First-principles data

When HfTi3 [P6/mmm] is calculated with derived from ABINIT (r2SCAN) and from the RPA on formation and cohesion (on r2SCAN's orbitals), the discrepancy in energy of formation between the random-phase approximation and the exchange-correlation functional is 0.045 eV per atom.

We ran derived from VASP (r2SCAN) and from the RPA on formation and cohesion (on r2SCAN's orbitals) on ZnTc2Zr3 [P4/mmm] and found that its discrepancy in energy of formation between the random-phase approximation and the exchange-correlation functional is 0.04 eV per atom.

When MnP-type iridium monosilicide [Pnma] is calculated with derived from our DFT code (r2SCAN) and from the RPA on formation and cohesion (on r2SCAN's orbitals), the discrepancy in energy of formation between the random-phase approximation and the exchange-correlation functional is 0.091 eV per atom.

We ran derived from our DFT code (r2SCAN) and from the RPA on formation and cohesion (on r2SCAN's orbitals) on ZrTi2O [Cmmm] and found that its discrepancy in energy of formation between the random-phase approximation and the exchange-correlation functional is 0.047 eV per atom.